First-principles data

RPBE on rescaled r2SCAN geometries gives one additional Ar atom incorporated in an amorphous Ta2N matrix (in one cell, at the most stable site, with nearby atoms Ta 2.55, N 2.60, Ta 2.64, N 2.65, Ta 2.69, N 2.73, N 2.80, Ta 3.01, Ta 3.05, Ta 3.20 Å away, without zero-point energy) (remark: not checked against measurements; a most stable site has a host atom moved to another place, and a lower one may have been missed; a learned potential made the glass) a lowest solution energy per atom vs. Ar gas of 4.42 eV. RPBE//r2SCAN+rVV10 gives a neutral S atom on Si's site in H-covered Si(001)-2×1, strained by +1.5% in its plane (2.44 nm² cell) (remark: r2SCAN+rVV10 missed its lab check; may include the trapping of the dopant's carrier) a segregation energy from the ninth to the fourth atomic layer (between the dimer rows), negative if favourable of 0.05 eV, an energy change on moving the atom from the ninth to the fourth layer, beneath a dimer row of 0.07 eV, a segregation energy from the ninth to the sixth atomic layer, negative if favourable of 0.00 eV and an E_seg (layer 9 → layer 1), with that site's H released as ½ H2(g), negative if favorable of -1.23 eV. RPBE gives B diffusion along the (10-12)[1-210] symmetric tilt grain boundary in hcp Ru (remark: the same calculation in r2SCAN missed its lab check) a segregation energy relative to the most stable site in bulk Ru (negative = favourable) of -0.86 eV. HSE06 gives a P–vacancy defect pair (P_Si–V_C) in 4H-SiC (#186) (C k site and Si k site, total magnetization 1 μB at defect charge +2 and 0 μB at +1, relaxed to a metastable local minimum at charge +1) a generalized coordinate change ΔQ, charge states +2/+1 of 1.21 amu^½ Å and a largest atomic displacement between the +2 and +1 charge states of 0.11 angstrom. PBEsol predicts that zirconium interfacial diffusion at the coincidence-lattice interface of Mo(110) against Ti-terminated TiN(111) (domain-matched at 14:13 surface unit cells, 0.8° twist, TiN carrying strains of 0.2% and -2.7%) (remark: the same calculation in r2SCAN missed its lab check; an idealized interface) has an energy penalty for substitutional occupancy by Zr relative to its most stable state there of 0.00 eV and an energy of the Zr–vacancy complex on Mo sites above the most stable Zr configuration there of 2.41 eV. rev-vdW-DF2 predicts that the sublimation 1/2 Er2(OtBu)2(C5H5)4(s) → ErC14H19O(g) (molecular crystal, space group P21/c, 2 formula units per primitive cell) (remark: this method missed its lab check on differences between like compounds; this functional's sublimation energies depend on the pseudopotentials) has a static sublimation energy without vibrational contributions of 186.2 kJ/mol and a Δ_subH at 298 K of 176.8 kJ/mol. LDA on r2SCAN+rVV10 geometries gives the short-circuited TiC(111)/wz-ZnO(0001)/TiC(111) heterostructure with each electrode terminated by its Ti plane (film with 8 cation planes, rocksalt TiC coherently strained to it, no domain walls) (remark: the same calculation in HSE06 missed its lab check; the electrode is strained by up to 5.7%; an interface reacted; sensitive to the k-mesh; a band edge is near the Fermi level in r2SCAN+rVV10, so carriers may spill into the film) an n-type SBH (polarization away from the interface) of -1.31 eV, an electron barrier Φ_e at the interface with positive bound polarization charge of 0.06 eV, a hole SBH at the interface on the tail side of the polarization vector of 2.06 eV and a hole Schottky barrier height with polarization pointing toward the interface of 0.69 eV. rev-vdW-DF2 gives Hf(N(CH3)2)Cp(NH) adsorbed on Hf/N-terminated HfN(100) a Bader charge on the adsorbate (net) of -0.60 e, a work-function difference between the surface with and without the adsorbate, one adsorbate per 1.54 nm² of -0.05 eV and a highest-frequency harmonic mode of the adsorbate of 3430 1/cm.